DFT results

According to r2SCAN meta-GGA, tetragonal Au2PdIn in I-4m2 has a ρab (phonon-limited, 300 K) of 11.42 μΩ·cm, a c-axis electron-phonon resistivity at 300 K of 8.032 μΩ·cm, a λep of 0.439 and an electron mean free path at 300 K of 10.12 nm.
According to r2SCAN meta-GGA, hexagonal Ta4C2PS in P-6m2 has a ρab (phonon-limited, 300 K) of 28.25 μΩ·cm, a c-axis electron-phonon resistivity at 300 K of 66.31 μΩ·cm, a λep of 0.753 and an electron mean free path at 300 K of 4.401 nm.
According to DFT (PBEsol), tetragonal LaOsGe3 in I4mm has a ρab (phonon-limited, 300 K) of 36.69 μΩ·cm, a c-axis electron-phonon resistivity at 300 K of 21.09 μΩ·cm, a λep of 0.359 and an electron mean free path at 300 K of 7.134 nm.
At the r2SCAN meta-GGA level, hexagonal ScPdSi in P-6m2 (remark: doubtful) shows a ρab (phonon-limited, 300 K) of 33.08 μΩ·cm, a c-axis electron-phonon resistivity at 300 K of 41.26 μΩ·cm, a λep of 0.792 and an electron mean free path at 300 K of 7.895 nm.
At the r2SCAN meta-GGA level, La2AuZnSi2 in P-6m2 shows a ρab (phonon-limited, 300 K) of 78.50 μΩ·cm, a c-axis electron-phonon resistivity at 300 K of 662.7 μΩ·cm, a λep of 0.790 and an electron mean free path at 300 K of 1.965 nm.
At the r2SCAN meta-GGA level, rhombohedral Hf2NiAl3 in R-3m shows a ρab (phonon-limited, 300 K) of 33.35 μΩ·cm, a c-axis electron-phonon resistivity at 300 K of 21.06 μΩ·cm, a λep of 0.341 and an electron mean free path at 300 K of 5.404 nm.
At the r2SCAN meta-GGA level, hexagonal Zr3IrGa5 in P-62m shows a ρab (phonon-limited, 300 K) of 57.29 μΩ·cm, a c-axis electron-phonon resistivity at 300 K of 42.72 μΩ·cm, a λep of 0.406 and an electron mean free path at 300 K of 5.163 nm.
According to DFT (PBEsol), tetragonal Cd3Zr in P4/mmm has a ρab (phonon-limited, 300 K) of 9.906 μΩ·cm, a c-axis electron-phonon resistivity at 300 K of 18.30 μΩ·cm, a λep of 0.271 and an electron mean free path at 300 K of 11.93 nm.
According to r2SCAN meta-GGA, rhombohedral Hf2TiC2 in R-3m has a ρab (phonon-limited, 300 K) of 21.01 μΩ·cm, a c-axis electron-phonon resistivity at 300 K of 31.88 μΩ·cm, a λep of 0.291 and an electron mean free path at 300 K of 8.068 nm.
According to r2SCAN meta-GGA, hexagonal NbRh2 in P63/mmc has a ρab (phonon-limited, 300 K) of 97.49 μΩ·cm, a c-axis electron-phonon resistivity at 300 K of 49.28 μΩ·cm, a λep of 1.065 and an electron mean free path at 300 K of 1.968 nm.
At the r2SCAN meta-GGA level, rhombohedral Ta3C2 in R-3c shows a ρab (phonon-limited, 300 K) of 76.64 μΩ·cm, a c-axis electron-phonon resistivity at 300 K of 36.95 μΩ·cm, a λep of 0.900 and an electron mean free path at 300 K of 2.600 nm.
At the r2SCAN meta-GGA level, Zr2B in R3m shows a ρab (phonon-limited, 300 K) of 49.29 μΩ·cm, a c-axis electron-phonon resistivity at 300 K of 233.5 μΩ·cm, a λep of 0.801 and an electron mean free path at 300 K of 3.653 nm.